Simulation summary

rock-salt BaTe in Fm-3m, (110) surface, 12.5 Å film by PBE -> conduction band minimum below the vacuum level 2.61 eV; vs observed: BaTe (cubic, Fm-3m): electron affinity 1.43 eV (298 K)
Ru3Ti2Al in P-3m1 by WC (remark: doubtful: it includes the strain energy of another functional's geometry) -> RuAl–RuTi mixing energy (Pm-3m endmembers as reference) -65.85 meV atom⁻¹
3C-carborundum in F-43m, (110) facet, 6.2 Å layer with hydrogen surface passivation by HSE06@PBE -> valence band maximum below the vacuum level 5.79 eV
TaAg in P4/nmm, (001) facet, film 18.1 angstroms in thickness by r2SCAN+rVV10 -> work function 4.77 eV